Within PBEsol, the band of the O-C stretch of CH3 bonded to O (mixed with the Hf-O stretch of O bonded to C and Hf; the highest in wavenumber of 3 such; one mode per cell) at the reacting site before the step O-Hf(OMe)3* → O-HfH(OMe)2* + H2C=O (earlier: Hf(OMe)4 monomer binds at O-H and loses OMe as MeOH) on SiO$_2$(101) (α-cristobalite, 4.9 single silanols/nm²) (1.6 nm² per periodic cell) (remark: such values missed their lab check in r2SCAN+rVV10) is found to have a band position (harmonic approximation) of 1210 cm-1.